Formula, Space group, System, Theory, Remark, Surface energy [J/m2], observed
zinc-blende ZnSe, F-43m, "(110) surface, 8.0 Å film", PET-OMat-S+D3(BJ) (machine-learned potential), -, 0.54, "surface energy 0.6 J/m² ((110) face, fracture energy, fracture experiments)"
ordered AlP0.5Sb0.5(11-20) slab, R3m, 8.3 Å film, DFT-PBE, -, 0.53, -
NiFe(11-20) slab, R-3m, 3.7 Å film, EAM (force field), -, 1.87, -
anti-CdI2-type Ti2O(11-20) slab, P-3m1, 5.9 Å film, DFT-PBEsol, -, 2.39, -
AgLiCl2(10-10) slab, R-3m, 4.3 Å film, DFT-PBEsol, -, 0.25, -
ThCr2Si2-type BaCo2As2, I4/mmm, "(101) surface, 3.8 Å film", DFT (LDA), doubtful: it includes the strain energy of another functional's geometry, 1.23, -
C49 ZrSi2(001) slab, -, 7.3 Å film, SevenNet-0 (machine-learned potential), -, 1.72, -
In2PAs, R3m, "(11-20) surface, 4.3 Å film", SevenNet-l3i5+D3(BJ) (machine-learned potential), -, 0.62, -
ilmenite-type ZnGeO3(11-20) slab, -, 7.5 Å film, PET-MAD-S 1.6 (machine-learned potential), -, 1.32, -
Pb2SnSe3, I4/mmm, "(100) surface, 4.3 Å film", r2SCAN+rVV10, doubtful: it includes the strain energy of another functional's geometry, 0.31, -
CuPt-ordered In0.5Ga0.5Sb(11-20) slab, -, 6.8 Å film, MACE-MPA-0 (machine-learned potential), -, 0.39, -
Li4AgCl5(100) slab, I4/mmm, 7.5 Å film, LAK, doubtful: it includes the strain energy of another functional's geometry, 0.35, -
ordered Mg0.75Zn0.25O(110) slab, P4/mmm, 6.3 Å film, r2SCAN+D4, -, 1.15, -
FeSi-type CrSi(001) slab, -, 6.8 Å film, DFT-PBEsol, doubtful, 2.48, -
B20-type MnGe(001) slab, -, 4.7 Å film, DFT-PBEsol, -, 1.54, -
alpha-quartz SiO2(0001) slab, P3121, 9.1 Å film, DFT-r2SCAN, doubtful: it includes the strain energy of another functional's geometry, 2.57, "SiO2 (quartz, P3121): mean surface energy 0.78 J/m² (powder)"
Mo2C(11-20) slab, P-3m1, 4.6 Å film, PET-MAD-S 1.6 (machine-learned potential), -, 3.08, -
hcp Tl(11-20) slab, -, 10.3 Å film, DFT-PBE, doubtful: it includes the strain energy of another functional's geometry, 0.33, "Tl (phase not stated): mean surface energy 0.562 J/m² (545 K, in vacuum or argon)"
TiTaRuCo(110) slab, P4mm, 8.7 Å film, DFT-PBE, -, 2.13, -
Sn(110) slab, Fm-3m, 8.4 Å film, CHGNet 0.3.0 (machine-learned potential), -, 0.23, "Sn (I41/amd): mean surface energy 0.685 J/m² (solid-vapour, at the melting point)"
zinc-blende GaN, F-43m, "(110) surface, 6.4 Å film", DFT-PBE, doubtful: it includes the strain energy of another functional's geometry, 1.72, -
Ag, Fm-3m, "(001) surface, 10.1 Å film", MEAM (force field), -, 0.97, Ag (Fm-3m): mean surface energy 1.14 J/m²
SnGe2SeTe2(11-20) slab, P3m1, 6.3 Å film, DFT-PBE, -, 0.32, -
Fe2NiO3(001) slab, I4/mmm, 13.0 Å film, PET-OMat-S (machine-learned potential), -, 0.57, -